Computed values

## NbVO5 (P4/nmm, tetragonal), (100) face, 16.9 Å film
PBEsol results
E_vac − E_VBM: 7.38 eV

## zirconium disulphide (P63mc, hexagonal), zirconium-site antimony (SbZr), 1 in 8
PET-OMat-S+D3(BJ) (machine-learned potential) results
ΔE_sub: 4.40 eV

## Cs4ZnAs2 (R-3m, rhombohedral), neutral cesium monovacancy (VCs) (4-fold site), 28-atom cell
r²SCAN+D4 results
computed width of the largest electronic gap close to E_F: 1.103 eV
computed E_LUMO − E_HOMO: 0.000 eV

## In6As5Sb (C2, monoclinic), neutral indium-on-arsenic antisite (InAs) (site 4 of 5), 36-atom cell, from the pure elements
r²SCAN+rVV10 results
defect formation enthalpy ΔH_f: 2.11 eV

## MgCd2S3 (Cmc21, orthorhombic), (100) face, 12.2 Å film
HSEsol+SOC results
E_vac − E_CBM: 3.87 eV

## CaIrO4 (P21/c), (010) surface, 10.3 Å film
LDA results
net magnetic moment μ: 0.03 μ_B/atom

## PbMnBr4 (P2/m, monoclinic), two-dimensional structure, 2 layers
HSE06+D3 results
E_vac − E_CBM: 3.39 eV

## Hg3S2Te (Cc), (010) surface, 19.4 Å film
r2SCAN results
E_vac − E_CBM: 5.08 eV

## americium monoantimonide (R-3m, rhombohedral), americium-site lanthanum (LaAm), 1 in 14
mBEEF results
remark: doubtful: it includes the strain energy of another functional's geometry
ΔE_sub: -0.93 eV

## Cs2NiH4 (I4/mmm, tetragonal), (100) face, 6.1 Å film
HSE06 results
surface formation energy: 0.17 J m⁻²

## LaFeF6 (Fm-3m, cubic), (001) face, 4.3 Å film
GW (G₀W₀@r²SCAN) results
computed E_g: 7.23 eV

## WTiMo2S8 (Imm2), neutral Mo vacancy, 24-atom cell
LDA results
remark: doubtful: the cell, or its vacuum, may be too small for this result
N(E) within ~0.4 eV of E_F: 0.466 states/eV per atom